ordered In0.75Ga0.25As0.5Sb0.5 [Pmm2] by DFT (PBEsol) (remark: without LO-TO splitting) → top optical phonon 221 cm⁻¹
AuPt5 [P4/mmm], at 15 GPa by DFT (PBEsol) (remark: without LO-TO splitting) → top optical phonon 215 cm⁻¹
Cd4Zn2Se2Te3S [P1] by r2SCAN meta-GGA (remark: without LO-TO splitting) → top optical phonon 279 cm⁻¹
ordered Zn0.75Cd0.25S0.25Se0.5Te0.25 [P1] by DFT (PBEsol) (remark: without LO-TO splitting) → top optical phonon 291 cm⁻¹
FPdSe2 [C2221], +2% uniaxial strain along [100] by MACE-MPA-0 (machine-learned potential) (remark: without LO-TO splitting) → top optical phonon 293 cm⁻¹
Co3Cs2KSe6 [C2/m], +2.4% biaxial strain in the (100) plane, other dimensions held by r2SCAN meta-GGA (remark: without LO-TO splitting) → top optical phonon 260 cm⁻¹
AuCaSbSr [F-43m] by r2SCAN meta-GGA (remark: without LO-TO splitting) → top optical phonon 149 cm⁻¹
Al2PtTi [Fm-3m] by EAM (force field) (remark: without LO-TO splitting) → top optical phonon 245 cm⁻¹
CoNbVO6 [P1] by DFT (PBEsol) (remark: without LO-TO splitting) → top optical phonon 853 cm⁻¹
Hg2MgMnTe4 [P-4m2] by HISS (remark: not the ground state; without LO-TO splitting) → top optical phonon 271 cm⁻¹
As2HgNa2Rb2 [R-3m], on the lattice of K2Na2HgAs2 by DFT-LDA (remark: without LO-TO splitting) → top optical phonon 283 cm⁻¹
lead diselenide (PbSe2) [I4/mcm], -0.75% uniaxial strain along [100] by optB88-vdW (remark: without LO-TO splitting) → top optical phonon 246 cm⁻¹